DFT results

NaTl2Br3 [Immm] by r2SCAN+rVV10 -> electrons per atom (filled shells, Tl 6s) 1.9, band centre from the valence band top (filled shells, Tl 6s) -3.81 eV, electrons per atom (filled shells, Tl 6p) 0.8, electrons per atom (filled shells, Br 4p) 5.5, band centre from the valence band top (filled shells, Br 4p) -1.97 eV
KZn₂HP₂O₈ [No. 2] by r2SCAN meta-GGA -> electrons per atom (filled shells, K 3p) 6.0, band centre from the valence band top (filled shells, K 3p) -10.89 eV, electrons per atom (filled shells, Zn 3d) 9.9, band centre from the valence band top (filled shells, Zn 3d) -3.79 eV, electrons per atom (filled shells, H 1s) 0.4, band centre from the valence band top (filled shells, H 1s) -7.84 eV
Cu₃LiK₄F₁₂ [No. 229] by r2SCAN meta-GGA -> electrons per atom (filled shells, K 3p) 6.0, band centre from the valence band top (filled shells, K 3p) -11.53 eV, electrons per atom (filled shells, Cu 3d) 9.0, band centre from the valence band top (filled shells, Cu 3d) -3.07 eV, electrons per atom (filled shells, F 2p) 5.7, band centre from the valence band top (filled shells, F 2p) -3.75 eV
InCrAsO6 [P42nm] by r2SCAN+U -> electrons per atom (filled shells, As 4s) 0.7, band centre from the valence band top (filled shells, As 4s) -9.93 eV, electrons per atom (filled shells, As 4p) 1.1, band centre from the valence band top (filled shells, As 4p) -6.02 eV, electrons per atom (filled shells, O 2p) 4.9, band centre from the valence band top (filled shells, O 2p) -3.14 eV
RhNiZnO₄ [No. 74] by r2SCAN+U -> electrons per atom (filled shells, O 2p) 5.1, band centre from the Fermi level (filled shells, O 2p) -4.18 eV
Nb3Te4Se2 [P3m1] by r2SCAN+rVV10 -> electrons per atom (filled shells, Nb 4d) 4.2, band centre from the Fermi level (filled shells, Nb 4d) -2.47 eV, electrons per atom (filled shells, Te 5s) 1.8, band centre from the Fermi level (filled shells, Te 5s) -11.04 eV, electrons per atom (filled shells, Te 5p) 4.1, band centre from the Fermi level (filled shells, Te 5p) -2.67 eV
Sn₂Ga [No. 166] by r2SCAN meta-GGA -> electrons per atom (filled shells, Sn 5p) 2.4, band centre from the Fermi level (filled shells, Sn 5p) -3.25 eV
ZrHSeBr [R3m] by r2SCAN+rVV10 -> electrons per atom (filled shells, Br 4p) 5.2, band centre from the valence band top (filled shells, Br 4p) -3.82 eV
Zn₂AuCa₂P₃ [No. 194] by r2SCAN meta-GGA -> electrons per atom (filled shells, Au 5d) 9.4, band centre from the Fermi level (filled shells, Au 5d) -6.17 eV, electrons per atom (filled shells, Zn 3d) 10, band centre from the Fermi level (filled shells, Zn 3d) -8.43 eV, electrons per atom (filled shells, P 3p) 4.7, band centre from the Fermi level (filled shells, P 3p) -3.95 eV
Al₂Co₃Ti [No. 65] by r2SCAN meta-GGA -> electrons per atom (filled shells, Ti 3d) 2.9, band centre from the Fermi level (filled shells, Ti 3d) -2.62 eV, electrons per atom (filled shells, Co 3d) 8.0, band centre from the Fermi level (filled shells, Co 3d) -2.30 eV, electrons per atom (filled shells, Al 3p) 2.5, band centre from the Fermi level (filled shells, Al 3p) -4.08 eV
C₆H₈CdCl₂N₂ [No. 11] by r2SCAN+rVV10 -> electrons per atom (filled shells, C 2p) 2.8, band centre from the valence band top (filled shells, C 2p) -4.86 eV, electrons per atom (filled shells, Cl 3p) 5.7, band centre from the valence band top (filled shells, Cl 3p) -2.30 eV
Cu₂Pt₈Ti [No. 12] by r2SCAN meta-GGA -> electrons per atom (filled shells, Ti 3d) 2.7, band centre from the Fermi level (filled shells, Ti 3d) -3.11 eV, electrons per atom (filled shells, Pt 5d) 9.0, band centre from the Fermi level (filled shells, Pt 5d) -3.56 eV, electrons per atom (filled shells, Cu 3d) 9.7, band centre from the Fermi level (filled shells, Cu 3d) -2.46 eV